formula  case  method  remark  In 3d BE shift vs. mean In BE of the defect-free film [eV]
amorphous In-Zn oxide (In:Zn = 5:1)  In atom (neighbours O at 2.06, 2.13, 2.27 and 2.30 Å; H at 1.82 Å; nearest metal Zn at 3.29 Å; 1.82 Å from the defect) at an O vacancy holding one H (charge -1; as H on metal; the missing O was bonded to 4 In; nearest metals In at 2.0 Å, In at 2.2 Å, In at 2.3 Å, In at 2.4 Å and Zn at 3.3 Å)  r²SCAN ΔSCF  not checked against measurements; a learned potential made the glass; it may ionize in a larger cell; metals trap two of the electrons, and in HSE06 such forms are almost never as stable as charge +1; without the cell's charged background, about 0.2 eV higher per unit of positive charge  0.18
amorphous indium zinc oxide with an atomic In:Zn ratio of 2:1  In atom (with a share of the trapped electrons; neighbours O at 2.14, 2.23 and 2.45 Å; H at 1.97 Å; nearest metal In at 3.24 Å; 1.52 Å from the defect) at an O vacancy with one H 3.1 Å away (charge -1; as H on metal; the missing O was bonded to 3 In; the metals nearest to the vacant site are In at 1.5 Å, In at 2.1 Å, In at 2.4 Å, Zn at 2.4 Å and In at 3.6 Å)  r²SCAN ΔSCF  not checked against measurements; a learned potential made the glass; it may ionize in a larger cell; metals trap two of the electrons, and in HSE06 such forms are almost never as stable as charge +1; includes a lasting rearrangement of the glass; without the cell's charged background, about 0.2 eV higher per unit of positive charge  -0.28